DFT results

Si vacancy near the Si₂N₂O/Si(001) interface, 0.9 Å into the Si from interface 1, at a site bonded to 2 N + 2 Si, Fermi level at the VBM of Si, against Si by DFT-r2SCAN (remark: one site in one model; not converged with the cell's size; not checked against measurements) -> formation energy (charge -3) 7.05 eV
SiClCH₃(ads) on the mixed Mo–Si termination of tetragonal MoSi₂(110) by rev-vdW-DF2 (remark: this method missed its lab check) -> formation energy (against CH4(g), SiH4(g), HCl(g) and H2(g)) -1.71 eV
CH2OH adsorbed on Ru(10-15) precovered with 2.4 Me-amd per nm², 1.69 nm² cell, Me-amd: N,N'-dimethylacetamidinate by r2SCAN+rVV10//rev-vdW-DF2 (remark: the same calculation in rev-vdW-DF2 missed its lab check on clean surfaces) -> formation energy (against CH4(g), H2O(g) and H2(g)) 0.84 eV
Ni(CH2CHCH) adsorbed on Ni-terminated δ-Ni2Si(100) (axes b < a < c) precovered with 8.6 SiCl per nm², 1.05 nm² cell by optB88-vdW//rev-vdW-DF2 (remark: the same calculation in rev-vdW-DF2 missed its lab check on clean surfaces; the layer rearranges into a higher form than its reference, and a lower one may exist; the layer has a lower arrangement that the search missed) -> formation energy (against Ni(s), CH4(g) and H2(g)) 4.14 eV, change in adsorption energy from the clean surface (positive if weaker) 1.26 eV
Ni(tmeda) adsorbed on Si-terminated NiSi2(111) precovered with 5.2 Cl per nm², 1.15 nm² cell, tmeda: tetramethylethylenediamine by r2SCAN+rVV10//rev-vdW-DF2 (remark: the same calculation in rev-vdW-DF2 missed its lab check on clean surfaces) -> formation energy (against Ni(s), CH4(g), NH3(g) and H2(g)) 4.31 eV, change in adsorption energy from the clean surface (positive if weaker) -0.07 eV
AlH(CH3) adsorbed on Al-terminated RuAl(100) precovered with 2.5 acac per nm², 1.61 nm² cell, acac: acetylacetonate by optB88-vdW//rev-vdW-DF2 (remark: the same calculation in rev-vdW-DF2 missed its lab check on clean surfaces) -> formation energy (against Al(s) and CH4(g)) -0.93 eV
O at an interstitial site in low-density amorphous InGaZnO₄, ρ = 5.53 g cm⁻³, at a site where it rests at charge 0 as a peroxide ion, with O bonded to Zn at 1.89 Å, In at 2.10 Å, and O bonded to Ga at 1.88 Å, Zn at 2.13 Å, Fermi level at the conduction band minimum, against ½O2 by HISS (remark: a learned potential made the glass; not checked against measurements, and a related check on crystals missed; one site in one model) -> formation energy (charge -2) -1.96 eV
C vacancy near the interface of nitridated SiO₂ with the polar faces of 4H-SiC, 3.2 Å into the 4H-SiC from interface 2, the C face, (000-1), of 4H-SiC against nitrided SiO2, at a site bonded to 4 Si, Fermi level at the VBM of 4H-SiC, against graphite by DFT-r2SCAN (remark: one site in one model; includes a wider rearrangement of the stack; involves a charge that breaks a bond of the interface's own; not checked against measurements) -> formation energy (charge -1) 5.21 eV, formation energy (charge -2) 7.95 eV
HfH(cyclo[CCHCHCHCH])CpCl adsorbed on Hf/N-terminated HfN(100) by RPBE//rev-vdW-DF2 (remark: the same calculation in rev-vdW-DF2 missed its lab check) -> formation energy (against Hf(s), CH4(g), HCl(g) and H2(g)) 8.64 eV
atomic Al adsorbed on Al-terminated NiAl(100) by rev-vdW-DF2 (remark: this method missed its lab check) -> formation energy (against Al(s)) -0.53 eV
CHOH(ads) on CH₂CHCH₂-precovered Rh(211) with a CH₂CHCH₂ areal density of 2.8 × 10^14 cm⁻², surface cell area 1.07 nm² by optB88-vdW//rev-vdW-DF2 (remark: the same calculation in rev-vdW-DF2 missed its lab check on clean surfaces) -> formation energy (against CH4(g), H2O(g) and H2(g)) 1.15 eV
Zr on Si's site near the interface of Hf0.5Zr0.5O2/SiO2 on Si(001), 0.4 Å into the amorphous SiO2 from interface 3, the second interface of SiO2 with Hf0.5Zr0.5O2, at a site bonded to 4 O, Fermi level at the VBM of Si, against hcp Zr and Si by DFT-r2SCAN (remark: one site in one model; not checked against measurements) -> formation energy (charge 0) -1.04 eV
Si on Al's site near the interface of amorphous Al2O3 on amorphous InGaZn4O7, 2.0 Å into the amorphous Al2O3 from interface 1, at a site bonded to 4 O, Fermi level at the VBM of amorphous InGaZn4O7, against Si and fcc Al by DFT-HSE06 (remark: one site in one model; not converged with the cell's size; a hybrid's energy for a metal is a doubtful reference; not checked against measurements) -> formation energy (charge +1) -1.73 eV
Pt(111) with adsorbed CH₂NH₂ by RPBE//rev-vdW-DF2 (remark: the same calculation in rev-vdW-DF2 missed its lab check) -> formation energy (against CH4(g), NH3(g) and H2(g)) 0.98 eV
CH₃O adsorbed on Mo(321) already carrying 5.4 I adatoms per square nanometre, surface cell area 1.11 nm² by optB88-vdW//rev-vdW-DF2 (remark: the same calculation in rev-vdW-DF2 missed its lab check on clean surfaces) -> formation energy (against CH4(g), H2O(g) and H2(g)) -0.17 eV, change in adsorption energy from the clean surface (positive if weaker) 0.76 eV
interstitial H in amorphous Sn-Zn-O with an Sn/Zn atomic ratio of 1/1, mean over 5 sites with 2 Sn around the hydroxyl's O, Fermi level at the conduction band minimum, against ½H2 by DFT-HSE06 (remark: a learned potential made the glass; not checked against measurements) -> formation energy (charge +1) -0.78 eV